First-principles data

DFT (LDA) predicts that Sn substituting for Bi in InBi (space group P4/nmm) (under +0.5% of biaxial strain in the (001) plane, 25% Sn) has a DOS within ~0.4 eV of EF of 0.489 states/eV per atom.